strained cells' stresses (r2SCAN+rVV10) gives Pb2PoTe (space group Fd-3m, cubic) (temperature: 300, bands: hse06, carriers: holes, doping: 19) a longitudinal modulus, as AMSET was given it of 78 GPa.
r2SCAN+rVV10 gives a (0001)-oriented surface of SbAsTe2S (space group R3m, rhombohedral) a surface energy of 0.17 J/m2.